DFT results

With HSE06 on r2SCAN+rVV10 geometries, we obtain for a bilayer of GaSe-type GaInS2 (S-Ga-In-S from the bottom) on PtSe2 in AbC BccB stacking (stacking listed bottom to top, anions in uppercase, layers strained to a common in-plane lattice constant) (remark: not checked against measurements) a calculated band-gap energy of 1.96 eV. Calculations on monoclinic (P21/c) HfO2 with La on 6.25% of the cation sites and compensating vacancies on 1.56% of the O sites (clamped to the polar phase's (111) plane at +2% biaxial strain, in its own lowest orientation, one quasi-random Hf30La2O63 cell) with HSE06 on r2SCAN+rVV10 geometries (remark: not checked against measurements) yield a calculated band-gap energy (counting any defect levels) of 5.17 eV.